Calculations on interstitial oxygen (O_i) in 4H-silicon carbide (space group P63mc) (4H structure, spin-1/2 center with net charge -1 and roughly Cs symmetry) with HSE06 (remark: this charge is never the stable one; probably depends on the cell's size) yield a total spin population on the C atoms of 0.30 electrons, a total spin population on the O atoms of 0.01 electrons and a total spin population on the Si atoms of 0.69 electrons.